Calculated properties

PBEsol run on cubic caesium cadmium chloride (Pm-3m, cubic) finished: compression modulus = 36 GPa
PBEsol run on BaCdAs2O7 (P-1, triclinic) finished: calculated E_g = 2.57 eV